When As1 Bi2 In2 Sr2 [C2/m, no. 12] is calculated with PBEsol, the D(E) averaged from about 0.4 eV below to about 0.4 eV above E_F is 0.341 states/eV per atom.

When Cd1 Mn2 Ti1 [P4/mmm, no. 123] is calculated with r2SCAN-L (remark: doubtful), the D(E) averaged from about 0.4 eV below to about 0.4 eV above E_F is 0.740 states/eV per atom, the spin polarisation in the vicinity of the Fermi level is -74.17 % and the maximum spin magnetic moment on a single atom is 2.758 Bohr magnetons.

We ran PBEsol on germanium at the aluminum position in Al2 Pt3 Sr1 [P6/mmm, no. 191] (sublattice concentration 1/12) and found that its D(E) averaged from about 0.4 eV below to about 0.4 eV above E_F is 0.301 states/eV per atom.

When titanium at the vanadium position (next to 4 Al, 1 Mn and 9 V) in Al1 Mn1 V4 [P4/mmm, no. 123] (sublattice concentration 1/16) is calculated with HSE03, the D(E) averaged from about 0.4 eV below to about 0.4 eV above E_F is 0.788 states/eV per atom.

When iron at the nickel position in Cd1 Ni4 Yb1 [F-43m, no. 216] (sublattice concentration 1/16) is calculated with PBEsol (remark: doubtful), the D(E) averaged from about 0.4 eV below to about 0.4 eV above E_F is 2.708 states/eV per atom and the net spin magnetization integrated over the cell is 5.676 Bohr magnetons.

When gold at the platinum position (next to 9 Cu and 3 Pt) in Cu1 Pt1 [Pmc21, no. 26] (sublattice concentration 1/12) is calculated with HSE12, the D(E) averaged from about 0.4 eV below to about 0.4 eV above E_F is 0.368 states/eV per atom.

We ran HSE06 on Al6 Co2 Cu3 Ni1 [Cm, no. 8] and found that its D(E) averaged from about 0.4 eV below to about 0.4 eV above E_F is 0.196 states/eV per atom and its spin polarisation in the vicinity of the Fermi level is -12.14 %.

We ran AM05 on SrPt2Zn3 [P6/mmm] and found that its D(E) averaged from about 0.4 eV below to about 0.4 eV above E_F is 0.361 states/eV per atom.

We ran LAK on rhodium at the cobalt position in β-cobalt aluminide (sublattice concentration 1/16) and found that its D(E) averaged from about 0.4 eV below to about 0.4 eV above E_F is 0.424 states/eV per atom.

We ran HSE06 on Te substituting for Se (next to 2 Sc and 4 Y) in YScSe2 [P4/mmm] (1 in 16) and found that its D(E) averaged from about 0.4 eV below to about 0.4 eV above E_F is 0.498 states/eV per atom.

When a neutral platinum vacancy defect (site 2 of 2) in Pt2 S1 Se7 Ti2 [P3m1, no. 156] (supercell of 36 atoms) is calculated with r2SCAN+D3(BJ) (remark: doubtful: the average over energy may be far from the value at the Fermi level itself, and can even change the other way), the D(E) averaged from about 0.4 eV below to about 0.4 eV above E_F is 0.345 states/eV per atom.

We ran PBEsol on ruthenium at the cobalt position (site 2 of 9) in Ag7 Co9 [P3m1, no. 156] (with 3.7% ruthenium) and found that its D(E) averaged from about 0.4 eV below to about 0.4 eV above E_F is 0.850 states/eV per atom, its spin polarisation in the vicinity of the Fermi level is -55.87 %, its net spin magnetization integrated over the cell is 43.6 Bohr magnetons and its maximum spin magnetic moment on a single atom is 1.768 Bohr magnetons.

We ran r²SCAN on a neutral Rh-on-Ti antisite in TiRh5As [P4/mmm] (28-atom cell) and found that its D(E) averaged from about 0.4 eV below to about 0.4 eV above E_F is 0.824 states/eV per atom.

We ran EV93 on antimony at the arsenic position in As1 Cu3 Se4 [P-43m, no. 215] (sublattice concentration 1/8) and found that its D(E) averaged from about 0.4 eV below to about 0.4 eV above E_F is 0.431 states/eV per atom.

We ran PBEsol on Ta3NbN5 [Cm] and found that its D(E) averaged from about 0.4 eV below to about 0.4 eV above E_F is 0.203 states/eV per atom and its enthalpy of mixing ΔH_mix from the I4/m end members Ta4N5 and Nb4N5 is -6.881 meV per atom.

When Nb substituting for Ta (site 1 of 2) in Ta3PbS6 [P63/mcm] (1 in 12) is calculated with GAM, the D(E) averaged from about 0.4 eV below to about 0.4 eV above E_F is 0.319 states/eV per atom.

When a neutral palladium vacancy defect in Au5 Pd2 Zn1 [Pbam, no. 55] (supercell of 32 atoms) is calculated with HSE06, the D(E) averaged from about 0.4 eV below to about 0.4 eV above E_F is 0.235 states/eV per atom.

We ran LDA on Ag2 As1 Se4 Sn1 [P1, no. 1] and found that its D(E) averaged from about 0.4 eV below to about 0.4 eV above E_F is 0.388 states/eV per atom.

When a neutral Se vacancy (6-fold site) in MgY3Sc3Se8 [R-3m] (30-atom cell) is calculated with r²SCAN, the D(E) averaged from about 0.4 eV below to about 0.4 eV above E_F is 0.329 states/eV per atom.

When a neutral calcium vacancy defect (next to 8 Ca and 6 Sr) in Ca4 Sr3 [I4/mmm, no. 139] (supercell of 35 atoms) is calculated with r²SCAN, the D(E) averaged from about 0.4 eV below to about 0.4 eV above E_F is 1.328 states/eV per atom.

When tantalum at the cobalt position in fct CoPt (sublattice concentration 1/16) is calculated with PBEsol, the D(E) averaged from about 0.4 eV below to about 0.4 eV above E_F is 1.135 states/eV per atom, the spin polarisation in the vicinity of the Fermi level is -57.02 %, the net spin magnetization integrated over the cell is 32.25 Bohr magnetons and the maximum spin magnetic moment on a single atom is 1.903 Bohr magnetons.

When Si substituting for In (4-fold site) in MgSnIn4S8 [R3m] (1 in 8) is calculated with MGGAC, the D(E) averaged from about 0.4 eV below to about 0.4 eV above E_F is 0.137 states/eV per atom.

We ran TM on gallium at the aluminum position in Al1 Mo1 V6 [Amm2, no. 38] (sublattice concentration 1/4) and found that its D(E) averaged from about 0.4 eV below to about 0.4 eV above E_F is 1.112 states/eV per atom.

When a neutral niobium vacancy defect (10-fold site) in a sheet of Nb3 Se2 (supercell of 45 atoms) is calculated with HSEsol, the D(E) averaged from about 0.4 eV below to about 0.4 eV above E_F is 0.319 states/eV per atom.